First-principles data

Formula & Symmetry & Case & Method & Result \\
\hline
Hf$_{2}$Mo & Cmcm & +1% uniaxial strain along [010] & DFT (r2SCAN) & atomic volume 19.8 Å³/atom \\
Zr$_{3}$NbPd$_{2}$ & P4/mmm & - & DFT-PBEsol & E$_{form}$ -0.41 eV/atom \\
Sn$_{3}$Pb$_{3}$Si$_{2}$ & P3m1 & - & DFT (r2SCAN) & D$_{calc}$ 6.449 g/cm3; average distance from each atom to its closest neighbor 2.706 angstrom; cell parameter a 4.522 angstrom; lattice parameter c 15.04 angstrom; average of the 4 shortest interatomic distances from the Pb site 2.840 angstrom \\
Ta$_{2}$WGe$_{6}$ & C222 & - & r2SCAN+rVV10 & DOS within ~0.2 eV of E$_{F}$ 0.257 states/eV per atom \\